Simulation summary

compound, system, method, remark, result
reactant complex of the gas-phase ligand exchange Co(acac)2 + AlH(CH3)2 → CoH(acac) + Al(acac)(CH3)2, quartet; acac: acetylacetonate, ωB97X-D3(BJ), -, r_Al–O (bond formed during the reaction) 1.95 Å; Mayer bond order of the new Al–O bond made by the reaction 0.40
cubic GaSb, "antimony antisite on the gallium site (Sb_Ga), net spin 0 μB at charge +2 and 1 μB at charge +1", HSE06 hybrid DFT, such values missed their lab check, emission FWHM at 0 K for electron capture in charge state +2 0.08 eV; luminescence band width at 0 K for capture of a hole by the defect with charge +1 0.08 eV
4H-SiC, "magnesium–scandium complex (Mg_Si–Sc_Si), 4H polytype, charge -1, spin 1, on the hexagonal site of Si and the quasi-cubic site of Si, about C1 symmetry, nucleus: Sc with 4 C at 2.10 to 2.18 Å, part of the defect, 2.1 Å from the atom with the most spin", r2SCAN on HSE06 geometries, not checked against measurements; the ground state is unsure, e²qQ/h of ⁴⁵Sc 9.56 MHz
amorphous ternary oxide containing indium and gallium in a mole ratio of 2 to 1, "Ga atom (with a share of the trapped electrons; neighbours O at 1.87, 1.92 and 1.92 Å; nearest metal In at 2.72 Å; 1.68 Å from the defect) at an O vacancy (charge 0; the missing O was bonded to 2 In and 1 Ga; nearest metals Ga at 1.7 Å, In at 1.9 Å, In at 2.4 Å, In at 3.0 Å and Ga at 3.1 Å)", r2SCAN meta-GGA, a learned potential made the glass, number of s electrons gained within the atom's sphere on introducing the defect 0.10
Si–B scission in SiH₂(OH)–BH₃⁻ by NH₂O⁻ in aqueous solution (cluster model for boron-doped Si), "3 further explicit waters, etchant at 1 mol/L, direct path with no adduct", r2SCAN-D4/SMD//B3LYP-D4, this method missed its lab check; continuum solvation is poor at so high a charge, "free energy of the pre-reaction complex with respect to the isolated reactants at 25 °C 6.8 kJ/mol; TS1 Gibbs energy minus the sum of the isolated reactant Gibbs energies (H transfer, T = 25 °C) 100.1 kJ/mol; ΔG(INT) vs. separated reactants (bond intact, 25 °C) 58.5 kJ/mol; Gibbs energy of TS II relative to the separated reactants, Si–O bond formation and Si–B bond cleavage, 25 °C 64.7 kJ/mol; G(product complex) − G(separated reactants) at 25 °C -91.1 kJ/mol"
gaseous AlH2(NEtMe), name: (ethylmethylamido)dihydridoaluminium, G0W0@ωB97X-D3(BJ)//ωB97X-D3(BJ), not checked against measurements, "EB of occupied level 14 (numbered from the HOMO, degenerate levels grouped) 23.9 eV; EB of occupied level 15 (numbered from the HOMO, degenerate levels grouped) 27.4 eV"
the gas-phase dissociative ionization e⁻ + Cu(nacnac)(OH2) → Cu(nacnac) + H2O⁺ + 2 e⁻, "nacnac: N,N'-dimethyl-2,4-pentanediiminato", PBE0-D3(BJ)//ωB97X-D3(BJ), not checked against measurements, 0 K thermochemical threshold energy 12.70 eV
Re_4 cluster on 1L-MoTe₂, lowest heaped or upright form, r2SCAN+rVV10, -, shortest Re-Re bond length in the cluster 2.33 Å; shortest distance to a surface Te atom 2.55 Å; net Bader charge of the cluster 0.19 e; Σm_Hirshfeld over the cluster atoms (spin only) 0.0 μB; energy to detach the cluster from the support with its shape held frozen (positive if bound) 6.35 eV
reaction SiI₃N(C(CH₃)(NCH(CH₃)₂))(CH(CH₃)₂)* → SiI₂N(C(CH₃)(NCH(CH₃)₂))(CH(CH₃)₂)* + I* on Ni/Si-terminated NiSi(010) (axes b < a < c), -, harmonic transition-state theory on optB88-vdW//rev-vdW-DF2, "the same calculation in rev-vdW-DF2 missed its lab check on barriers; the surface itself rearranges; a lower, chelated state may have been missed", log10(kf/s⁻¹) at 200 °C 8.6; log10(kf/s⁻¹) at 300 °C 9.1; log10(kf/s⁻¹) at 400 °C 9.5
the first intermediate in the aqueous cleavage of the In-O bond of In(OH)2(H2O)-OSi(OH)3 (a cluster model of a silicate of In) by HF with H3O⁺, "3 further explicit waters, etchant at 1 mol/L, its parts already together, a path on which the metal first binds the new group; at this point: with the bond whole and a new group other than water on the metal", B3LYP-D4/C-PCM, -, In–O_LG distance (LG: leaving group) 2.132 Å; internuclear separation R(In–F) of the new bond 2.048 Å; angle between the newly bound group and the leaving group at the reaction center 177 deg
V_O near the interface of amorphous HfO₂ deposited on monolayer MoS₂, "3.1 Å into the amorphous HfO2 from interface 1, total charge +2, reaction: among the atoms of H in the O vacancy + H on a nearby anion, a step that breaks O-H and forms Hf-H, O-H and O-H", HISS + transition-state theory with a kT/h prefactor, one path at one site in one model; a more direct path may be much lower; not checked against measurements, "lg(kf/s⁻¹), ZPE-corrected, at 125 °C -10.0; lg(kf/s⁻¹), ZPE-corrected, at 400 °C -0.4; log10 of the backward rate constant in s⁻¹, including ZPE correction, at 125 °C -5.9; log10 of the backward rate constant in s⁻¹, including ZPE correction, at 400 °C 2.0"
ZB GaAs, "migration of the antimony interstitial, path: the lowest for long-range travel, charge +1", DFT (PBEsol), -, migration energy 0.68 eV